orthorhombic InS (Pnnm) / self-consistent phonons (a learned potential corrected by r2SCAN+rVV10, on DFT's structure as the potential relaxed it when warm) / vibrational free energy at 600 K by SCPH in a potential corrected to r2SCAN -161.9 meV per atom / volume at 600 K by SCPH in a potential corrected to r2SCAN 23.81 Å³ per atom / anharmonicity σ at 600 K by SCPH in a potential corrected to r2SCAN+rVV10 0.331